When the first intermediate in the aqueous cleavage of the Si-O bond of Si(OH)3-OGa(OH)2(H2O) (a cluster model of a silicate of Ga) by HF2⁻ (3 further explicit waters, etchant at 1 mol/L, associative path; at this point: adduct) is calculated with ωB97M-V/SMD//B3LYP-D4, the Wiberg bond index (WBI) for the Si-O bond to the departing group is 0.74, the central Si atomic charge (IAO) is 1.89 e, the intrinsic atomic orbital (IAO) charge of the departing oxygen is -1.02 e and the new-bond Si–F Wiberg index is 0.40.